Calculated properties

PtTa4 [I4/m] by HSE06 => calculated VBM–CBM gap 0.00 eV